DFT results

## Ga2 Ge2 Mg1 (I4/mmm, tetragonal)
HSE06 results
computed E_gap: 0.00 eV

## 2H-WSe2 (P63/mmc, hexagonal), -3% [11-20] uniaxial strain
LDA results
computed E_gap: 0.95 eV
experimental value: unstrained WSe2 (2H, P63/mmc): band gap 1.2 eV (bulk, indirect)

## N1 Ti4 (Pm-3m, cubic), in the unit cell of Zr4N
SCAN results
computed E_gap: 0.00 eV

## Al2 As1 In2 Sb3 (Pmm2, orthorhombic), in the unit cell of In2Ga2AsSb3
PBEsol results
computed E_gap: 0.33 eV

## Ca1 Sr1 (R-3m, rhombohedral)
HSE06 results
computed E_gap: 0.00 eV

## Ga1 H4 In1 Na2 (Amm2, orthorhombic), +2.4% [001] uniaxial strain
QSGW results
computed E_gap: 2.26 eV

## O12 Sc6 W1 (R-3, rhombohedral), +5.4% shear, axes [1-100] and [0001]
TPSSh results
computed E_gap: 4.19 eV

## Br1 F6 K1 (R-3, rhombohedral)
rMS-RPBEl results
remark: doubtful
computed E_gap: 3.99 eV